Within r2SCAN+rVV10, EtOH adsorbed on a free monolayer of MoS2 (intact molecule, surface coverage 0.72 nm^-2) is found to have a shortest nonbonded O···S distance between adsorbate O and surface S of 3.26 Å.